Simulation summary

r²SCAN run on Pt4Pd5Ge4 [I4/m], (101) surface, 7.4 Å film finished: mean distance to the nearest neighbour = 2.439 Å, distance between the film's outermost nuclei = 5.912 Å, shortest distance between two atoms = 2.379 Å
GGA-PBEsol run on PdNi₂ [Immm], (100)-oriented surface, 6.5 Å film finished: mean distance to the nearest neighbour = 2.439 Å, distance between the film's outermost nuclei = 5.229 Å, shortest distance between two atoms = 2.402 Å
r²SCAN run on cementite-type Cr₃C, (001)-oriented surface, 4.5 Å film finished: mean distance to the nearest neighbour = 1.961 Å, distance between the film's outermost nuclei = 3.073 Å, shortest distance between two atoms = 1.929 Å
r²SCAN run on TiVCoAl [F4̄3m], (110)-oriented surface, 8.4 Å film (remark: doubtful) finished: mean distance to the nearest neighbour = 2.497 Å, distance between the film's outermost nuclei = 6.634 Å, shortest distance between two atoms = 2.413 Å
r²SCAN run on V5Mo4Rh [P4/mmm], (110) surface, 8.6 Å film finished: mean distance to the nearest neighbour = 2.544 Å, distance between the film's outermost nuclei = 6.481 Å, shortest distance between two atoms = 2.446 Å
GGA-PBEsol run on Rh₂Pd₃, (0001) film, about 11 Å thick ({111} on the underlying cubic axes), with Co for the outermost Rh finished: mean distance to the nearest neighbour = 2.566 Å, height between the outermost atoms = 8.563 Å, distance from a replaced site to the nearest atom of the rest of the film = 2.529 Å
r²SCAN run on Sc4RhPd2Ag [R-3m], (10-10) surface, 5.3 Å film finished: mean distance to the nearest neighbour = 2.645 Å, distance between the film's outermost nuclei = 4.168 Å, shortest distance between two atoms = 2.526 Å
r²SCAN run on LaRhSb₂ [P4/nmm], (101)-oriented surface, 12.0 Å film finished: mean distance to the nearest neighbour = 2.816 Å, distance between the film's outermost nuclei = 11.37 Å, shortest distance between two atoms = 2.537 Å
HSE run on PbCO2Cl [C2/m], (110) surface, 8.3 Å film finished: mean distance to the nearest neighbour = 1.768 Å, distance between the film's outermost nuclei = 6.852 Å, shortest distance between two atoms = 1.242 Å
r²SCAN run on SrCa₄Au₂ [P2₁/m], (100)-oriented surface, 7.6 Å film finished: mean distance to the nearest neighbour = 3.032 Å, distance between the film's outermost nuclei = 5.538 Å, shortest distance between two atoms = 2.966 Å
GGA-PBEsol run on Ga₆Sn [P4/nbm], (101)-oriented surface, 11.8 Å film finished: mean distance to the nearest neighbour = 2.682 Å, distance between the film's outermost nuclei = 10.39 Å, shortest distance between two atoms = 2.553 Å
r²SCAN run on HgZnO₂ [R3̄m], (101̄0)-oriented surface, 4.6 Å film finished: mean distance to the nearest neighbour = 1.945 Å, distance between the film's outermost nuclei = 4.051 Å, shortest distance between two atoms = 1.890 Å
r²SCAN run on Ti₄InGeN₂ [P6̄m2], (112̄0)-oriented surface, 4.5 Å film finished: mean distance to the nearest neighbour = 2.176 Å, distance between the film's outermost nuclei = 3.288 Å, shortest distance between two atoms = 1.919 Å
r²SCAN run on YPo [Fm3̄m], (101̄0)-oriented surface, 6.3 Å film finished: mean distance to the nearest neighbour = 3.068 Å, distance between the film's outermost nuclei = 5.155 Å, shortest distance between two atoms = 2.938 Å
r²SCAN run on Ti₂Rh₆B [Fm3̄m], (111)-oriented surface, 9.0 Å film finished: mean distance to the nearest neighbour = 2.154 Å, distance between the film's outermost nuclei = 6.745 Å, shortest distance between two atoms = 2.001 Å
r²SCAN run on PbTe₂ [Pnnm], (001)-oriented surface, 4.7 Å film finished: mean distance to the nearest neighbour = 2.847 Å, distance between the film's outermost nuclei = 2.236 Å, shortest distance between two atoms = 2.760 Å
GGA-PBEsol run on Pt₂Ag₅, (100) film, about 9 Å thick ({310} on the underlying cubic axes), with Au for the outermost Ag finished: mean distance to the nearest neighbour = 2.723 Å, height between the outermost atoms = 7.852 Å, distance from a replaced site to the nearest atom of the rest of the film = 2.692 Å
HSE run on ScAgSe₂ [P2₁2₁2₁], (100)-oriented surface, 9.9 Å film finished: mean distance to the nearest neighbour = 2.617 Å, distance between the film's outermost nuclei = 8.559 Å, shortest distance between two atoms = 2.546 Å
r2SCAN+D3(BJ) run on ZrTe2 [P63mc], sheet, 1 layer finished: mean distance to the nearest neighbour = 2.908 Å, height between the outermost atoms = 3.542 Å, lattice constant a = 3.995 Å
r²SCAN run on Ru₂IrSi₃ [P4/mmm], (101)-oriented surface, 11.2 Å film finished: mean distance to the nearest neighbour = 2.433 Å, distance between the film's outermost nuclei = 10.26 Å, shortest distance between two atoms = 2.350 Å
r²SCAN run on Y2ZrAs3 [I4/mmm], (110) surface, 5.6 Å film finished: mean distance to the nearest neighbour = 2.764 Å, distance between the film's outermost nuclei = 3.112 Å, shortest distance between two atoms = 2.666 Å
r²SCAN run on In₅As₄Sb [Imm2], (100)-oriented surface, 6.6 Å film finished: mean distance to the nearest neighbour = 2.655 Å, distance between the film's outermost nuclei = 5.171 Å, shortest distance between two atoms = 2.618 Å
r²SCAN run on CsRbTlBi [Imm2], (010)-oriented surface, 12.5 Å film finished: mean distance to the nearest neighbour = 3.403 Å, distance between the film's outermost nuclei = 10.62 Å, shortest distance between two atoms = 3.068 Å
HSE run on Li₂BrI [Cm], (010)-oriented surface, 8.6 Å film finished: mean distance to the nearest neighbour = 2.527 Å, distance between the film's outermost nuclei = 7.000 Å, shortest distance between two atoms = 2.424 Å
GGA-PBEsol run on DyTl [Pm-3m], (110) surface, 8.0 Å film finished: mean distance to the nearest neighbour = 3.254 Å, distance between the film's outermost nuclei = 5.421 Å, shortest distance between two atoms = 3.241 Å
HSE run on Cs₂GeF₂Cl₄ [I4/mmm], (100)-oriented surface, 10.5 Å film finished: mean distance to the nearest neighbour = 2.399 Å, distance between the film's outermost nuclei = 10.23 Å, shortest distance between two atoms = 1.793 Å
r²SCAN run on Y₅Ru₄Ni [P4/mmm], (101)-oriented surface, 6.6 Å film finished: mean distance to the nearest neighbour = 2.658 Å, distance between the film's outermost nuclei = 5.588 Å, shortest distance between two atoms = 2.296 Å
r²SCAN run on HfTi2Al4 [I4/mmm], (101) surface, 8.3 Å film finished: mean distance to the nearest neighbour = 2.639 Å, distance between the film's outermost nuclei = 6.568 Å, shortest distance between two atoms = 2.567 Å
GGA-PBEsol run on NdCoSi₃ [I4mm], (100)-oriented surface, 8.1 Å film finished: mean distance to the nearest neighbour = 2.370 Å, distance between the film's outermost nuclei = 6.190 Å, shortest distance between two atoms = 2.180 Å
r²SCAN run on Pt₃Ni [Pmmm], (110)-oriented surface, 8.8 Å film finished: mean distance to the nearest neighbour = 2.675 Å, distance between the film's outermost nuclei = 6.736 Å, shortest distance between two atoms = 2.645 Å
r²SCAN run on Zr₃N₂ [R3̄c], (0001)-oriented surface, 5.2 Å film finished: mean distance to the nearest neighbour = 2.103 Å, distance between the film's outermost nuclei = 4.292 Å, shortest distance between two atoms = 2.061 Å
r²SCAN run on AuBiTe [P2₁3], (001)-oriented surface, 3.4 Å film finished: mean distance to the nearest neighbour = 2.799 Å, distance between the film's outermost nuclei = 1.687 Å, shortest distance between two atoms = 2.796 Å